Calculated properties

* Rh2InGa [P4/mmm]: DFT-r2SCAN colour CIELAB (L*) 74, colour CIELAB (a*) 1, colour CIELAB (b*) -2, colour CIELAB (C*) 3
* ZrRh6In5 [Cmmm, no. 65]: DFT-r2SCAN colour CIELAB (L*) 76, colour CIELAB (a*) -1, colour CIELAB (b*) -1, colour CIELAB (C*) 1
* TaVMo2 [P4/mmm, no. 123]: DFT-r2SCAN colour CIELAB (L*) 80, colour CIELAB (a*) -1, colour CIELAB (b*) 0.00, colour CIELAB (C*) 1
* La2ZrRh4As3 [P-4m2]: DFT-r2SCAN colour CIELAB (L*) 73, colour CIELAB (a*) 3, colour CIELAB (b*) -1, colour CIELAB (C*) 3
* Ti3Mo2Pt [Cmmm, no. 65]: DFT-r2SCAN colour CIELAB (L*) 80, colour CIELAB (a*) 2, colour CIELAB (b*) 3, colour CIELAB (C*) 4
* In2Ga3Bi [C2/m]: DFT-r2SCAN colour CIELAB (L*) 89, colour CIELAB (a*) 0.00, colour CIELAB (b*) -1, colour CIELAB (C*) 1
* Ag6ZnAl [P4/mmm, no. 123]: DFT-r2SCAN colour CIELAB (L*) 90, colour CIELAB (a*) -5, colour CIELAB (b*) 7, colour CIELAB (C*) 8
* NiAs-type PtSn [P63/mmc, no. 194]: DFT-r2SCAN colour CIELAB (L*) 80, colour CIELAB (a*) 3, colour CIELAB (b*) -1, colour CIELAB (C*) 3
* Ta4ZnB [P4/mcc, no. 124]: DFT-r2SCAN colour CIELAB (L*) 79, colour CIELAB (a*) 1, colour CIELAB (b*) 3, colour CIELAB (C*) 3
* Ca2LaZn4 [Immm, no. 71]: DFT-r2SCAN colour CIELAB (L*) 86, colour CIELAB (a*) 3, colour CIELAB (b*) 4, colour CIELAB (C*) 5
* Ca3Pd4Si2 [C2/m]: DFT-r2SCAN colour CIELAB (L*) 78, colour CIELAB (a*) 1, colour CIELAB (b*) 5, colour CIELAB (C*) 5
* Ba2Pd6SnSb [C2/m]: DFT-r2SCAN colour CIELAB (L*) 76, colour CIELAB (a*) 2, colour CIELAB (b*) -3, colour CIELAB (C*) 4
* TiWCr4 [F-43m]: DFT-r2SCAN colour CIELAB (L*) 85, colour CIELAB (a*) -2, colour CIELAB (b*) 4, colour CIELAB (C*) 5
* LiYbAs [Pnma, no. 62]: DFT-r2SCAN colour CIELAB (L*) 59, colour CIELAB (a*) 1, colour CIELAB (b*) -9, colour CIELAB (C*) 9
* Ti2Pd2Pt [Cmcm, no. 63]: DFT-r2SCAN colour CIELAB (L*) 76, colour CIELAB (a*) -2, colour CIELAB (b*) -1, colour CIELAB (C*) 2
* Sr2PtGa [R3m, no. 160]: r²SCAN+rVV10 colour CIELAB (L*) 76, colour CIELAB (a*) 6, colour CIELAB (b*) 0.00, colour CIELAB (C*) 6